DFT results

Calculations on a substitutional Hf impurity at the Sc site (HfSc) in Sc2(SeO3)3 (P63/m, No. 176) (at the chemical potential limit most favorable to the defect) with r2SCAN with HSE06 band edges yield a charge-state +1 formation energy (E_F at the VB maximum) of -2.05 eV, a charge-state 0 formation energy (E_F at the VB maximum) of 2.13 eV and a charge-state -1 formation energy (E_F at the VB maximum) of 5.99 eV.
Calculations on a substitutional Sb impurity at the Sn site (SbSn) in rutile SnO2 (P42/mnm, No. 136) (at the chemical potential limit most favorable to the defect) with r2SCAN with HSE06 band edges (remark: further charges may be stable) yield a charge-state 0 formation energy (E_F at the VB maximum) of 0.05 eV.
With r2SCAN with HSE06 band edges, we obtain for a substitutional Al impurity at the Zn site (AlZn) in Sr2ZnMoO6 (I4/m, No. 87) (at the chemical potential limit most favorable to the defect) (remark: further charges may be stable) a charge-state 0 formation energy (E_F at the VB maximum) of 0.06 eV.
With r2SCAN with HSE06 band edges, we obtain for a substitutional W impurity at the Nb site (WNb) in KNaLaNbO5 (P4/nmm, No. 129) (at the chemical potential limit most favorable to the defect) a charge-state +1 formation energy (E_F at the VB maximum) of -3.71 eV, a charge-state 0 formation energy (E_F at the VB maximum) of 0.51 eV and a charge-state -1 formation energy (E_F at the VB maximum) of 5.47 eV.
Calculations on F on O's site in Ba2CaPd3O6 (Fmmm) (site 32p at 0.19 0.12 0.4, in the growth that favours it most) with r2SCAN with HSE06 band edges (remark: further charges may be stable) yield a charge-state +1 formation energy (E_F at the VB maximum) of 0.57 eV.
With r2SCAN with HSE06 band edges, we obtain for a substitutional Cl impurity at the O site (ClO) in BaAu2O4 (I41/a, No. 88) (chemical potential limit: equilibrium with host decomposition phases) (remark: further charges may be stable) a charge-state +1 formation energy (E_F at the VB maximum) of 1.18 eV.
Calculations on a substitutional C impurity at the O site (CO) in Y2Mo4O15 (P21/c, No. 14) (4e position (0.26, 0.64, 0.38), grown under conditions most conducive to this defect) with r2SCAN with HSE06 band edges (remark: further charges may be stable) yield a charge-state +3 formation energy (E_F at the VB maximum) of -1.76 eV.
With r2SCAN with HSE06 band edges, we obtain for a F-on-O antisite defect (FO) in fluoborite (Mg3(BO3)F3) (at the chemical potential limit most favorable to the defect) a charge-state +1 formation energy (E_F at the VB maximum) of -2.98 eV, a charge-state 0 formation energy (E_F at the VB maximum) of 2.64 eV and a charge-state -1 formation energy (E_F at the VB maximum) of 7.68 eV.
Calculations on a Mg-on-Pt antisite defect (MgPt) in MgPd2PtO6 (Cmmm, No. 65) (chemical potential limit: equilibrium with host decomposition phases) with r2SCAN with HSE06 band edges yield a charge-state 0 formation energy (E_F at the VB maximum) of 0.85 eV.
Calculations on C on O's site in BaGe4O9 (P321) (site 6g at 0.25 0.51 0.33, in the growth that favours it most) with r2SCAN with HSE06 band edges (remark: further charges may be stable; The perfect crystal gains by a distortion that a defect or a carrier set off in another calculation, so it is probably unstable at 0 K, and these numbers are for the undistorted form) yield a charge-state +4 formation energy (E_F at the VB maximum) of -5.54 eV, a charge-state +3 formation energy (E_F at the VB maximum) of -3.08 eV, a charge-state +2 formation energy (E_F at the VB maximum) of -1.19 eV and a charge-state +1 formation energy (E_F at the VB maximum) of 1.50 eV.
Calculations on an Al-on-N antisite defect (AlN) in Al11O15N (P1, No. 1) (at the chemical potential limit most favorable to the defect) with r2SCAN with HSE06 band edges yield a charge-state +3 formation energy (E_F at the VB maximum) of -7.29 eV.
With r2SCAN with HSE06 band edges, we obtain for Cl on O's site in Ca2PdO4 (Pbam) (site 4g at 0.21 0.05 0, in equilibrium with the phases into which the crystal would decompose) (remark: further charges may be stable) a charge-state +1 formation energy (E_F at the VB maximum) of 0.52 eV.
With r2SCAN with HSE06 band edges, we obtain for a substitutional Sb impurity at the Ge site (SbGe) in Sr3GeO5 (P4/ncc, No. 130) (at the chemical potential limit most favorable to the defect) (remark: further charges may be stable) a charge-state +1 formation energy (E_F at the VB maximum) of -0.66 eV, a charge-state 0 formation energy (E_F at the VB maximum) of 1.98 eV and a charge-state -1 formation energy (E_F at the VB maximum) of 4.46 eV.
With r2SCAN with HSE06 band edges, we obtain for a substitutional Si impurity at the vanadium site (Si_V) in zircon-type ScVO4 (I41/amd, No. 141) (at the chemical potential limit most favorable to the defect) (remark: further charges may be stable) a charge-state +1 formation energy (E_F at the VB maximum) of 2.45 eV, a charge-state 0 formation energy (E_F at the VB maximum) of 1.97 eV and a charge-state -1 formation energy (E_F at the VB maximum) of 3.03 eV.
Calculations on a substitutional Nb impurity at the Hf site (NbHf) in Lu4Hf3O12 (P-1, No. 2) (Wyckoff 1a (0, 0, 0), at the chemical potential limit that most favors the defect) with r2SCAN with HSE06 band edges yield a charge-state +1 formation energy (E_F at the VB maximum) of -3.70 eV, a charge-state 0 formation energy (E_F at the VB maximum) of 0.46 eV, a charge-state -1 formation energy (E_F at the VB maximum) of 5.47 eV, a charge-state -2 formation energy (E_F at the VB maximum) of 10.81 eV and a charge-state -3 formation energy (E_F at the VB maximum) of 16.19 eV.
Calculations on interstitial B (B_i) in MgB2C2 (Cmce, No. 64) (at the chemical potential limit most favorable to the defect) with r2SCAN with HSE06 band edges (remark: further charges may be stable) yield a charge-state -3 formation energy (E_F at the VB maximum) of 8.51 eV.
With r2SCAN with HSE06 band edges, we obtain for a substitutional O impurity at the P site (OP) in γ-MnP4 (Wyckoff 4a (0.2, 0.25, 0.44), at the chemical potential limit that most favors the defect) a charge-state +1 formation energy (E_F at the VB maximum) of 1.91 eV and a charge-state 0 formation energy (E_F at the VB maximum) of 2.74 eV.
With r2SCAN+rVV10 with HSE06 band edges, we obtain for a substitutional Ba impurity at the Rb site (BaRb) in Rb5LiO2Te (P4/mmm, No. 123) (4i, frac. coords. 0 0.5 0.26, growth conditions minimizing the defect's E_form) (remark: further charges may be stable) a charge-state +1 formation energy (E_F at the VB maximum) of -0.83 eV and a charge-state 0 formation energy (E_F at the VB maximum) of 1.03 eV.
With r2SCAN with HSE06 band edges, we obtain for a substitutional La impurity at the Ba site (LaBa) in BaSbO(BO3) (Pnma, No. 62) (at the chemical potential limit most favorable to the defect) a charge-state +1 formation energy (E_F at the VB maximum) of -1.87 eV, a charge-state 0 formation energy (E_F at the VB maximum) of 1.96 eV and a charge-state -1 formation energy (E_F at the VB maximum) of 5.42 eV.
Calculations on a substitutional Mn impurity at the Ta site (MnTa) in Bi3TaO7 (P-1, No. 2) (Wyckoff position 1b at (0, 0, 0.5), most favourable chemical potential limit for the defect) with r2SCAN with HSE06 band edges (remark: further charges may be stable) yield a charge-state +1 formation energy (E_F at the VB maximum) of 1.25 eV.
Calculations on a Bi-on-Mg antisite defect (BiMg) in trirutile Bi2MgO6 (chemical potential limit: equilibrium with host decomposition phases) with r2SCAN with HSE06 band edges (remark: further charges may be stable; Its formation energy is below zero at every Fermi level, so either the crystal takes up this defect in bulk, or a competing phase that would limit it isn't listed) yield a charge-state +2 formation energy (E_F at the VB maximum) of -2.42 eV.
Calculations on a substitutional Pr impurity at the Rb site (PrRb) in RbMoO3(IO3) (Pna21, No. 33) (chemical potential limit: equilibrium with host decomposition phases) with r2SCAN with HSE06 band edges (remark: further charges may be stable) yield a charge-state 0 formation energy (E_F at the VB maximum) of 5.01 eV.
With r2SCAN with HSE06 band edges, we obtain for Gd on Dy's site in Dy3CuGeSe7 (P63) (in the growth that favours it most) a charge-state 0 formation energy (E_F at the VB maximum) of -0.04 eV.
With r2SCAN with HSE06 band edges, we obtain for a substitutional Co impurity at the Si site (CoSi) in BaSiO3 (R-3m, No. 166) (6c site at fractional coordinates (0, 0, 0.38), growth optimized for forming this defect) (remark: Its formation energy is below zero at every Fermi level, so either the crystal takes up this defect in bulk, or a competing phase that would limit it isn't listed) a charge-state +1 formation energy (E_F at the VB maximum) of -0.01 eV.